Computed values

With DFT-r2SCAN, we obtain for an In atom (bonded to 6 O; 3.98 Å from the defect) at an O vacancy holding one H (charge -1; as H on metal; the missing O was bonded to 3 In and 1 Ga; nearest metals Ga at 1.5 Å, Zn at 1.9 Å, Ga at 2.2 Å, Zn at 3.2 Å and Ga at 3.3 Å) in InGaZnO<sub>4</sub> in the amorphous state (remark: such values missed their lab check, which had only other elements; a learned potential made the glass; metals trap two of the electrons, and in HSE06 such forms are almost never as stable as charge +1; the sign means little, as η is near 1) a ¹¹⁵In nuclear quadrupole coupling constant (C_Q) of 144 MHz and a quadrupole asymmetry parameter η of 0.94.